## V_Ge near the interface of HfO2-capped SiO2 on Si0.75Ge0.25(001) strained to Si, 3.1 Å into the Si0.75Ge0.25 from interface 4, the lower (001) face of Si0.75Ge0.25 against SiO2, at a site bonded to 2 Ge + 2 Si
HSE06 results
remark: one site in one model; not converged with the cell's size; this method missed its lab check
vertical level above valence band of Si0.75Ge0.25 (charge +1 to 0): 0.24 eV
relaxation energy after the vertical transition (charge +1 to 0): 0.21 eV
mass-weighted displacement ΔQ between the charge states (+1/0): 6.6 amu^½ Å

## Ni on Si's site near the interface of pseudomorphic Si0.75Ge0.25 on Si(001), 1.9 Å into the Si from interface 1, at a site bonded to 4 Si
HSE06 results
remark: one site in one model; one charge is only metastable
vertical level above valence band of Si0.75Ge0.25 (charge +2 to +1): -0.22 eV
relaxation energy after the vertical transition (charge +2 to +1): 0.11 eV
mass-weighted displacement ΔQ between the charge states (+2/+1): 2.1 amu^½ Å

## a Ge vacancy near the interface of SiO2 on Si0.75Ge0.25(110) strained to Si, 2.8 Å into the Si0.75Ge0.25 from interface 1, at a site bonded to 4 Si
HSE06 results
remark: one site in one model; includes a wider rearrangement of the stack; not converged with the cell's size; this method missed its lab check; includes rebonding
vertical level above valence band of Si0.75Ge0.25 (charge 0 to -1): 0.93 eV
relaxation energy after the vertical transition (charge 0 to -1): 0.28 eV
vertical level above valence band of Si0.75Ge0.25 (charge -1 to 0): 0.03 eV
relaxation energy after the vertical transition (charge -1 to 0): 0.61 eV
mass-weighted displacement ΔQ between the charge states (0/-1): 19.4 amu^½ Å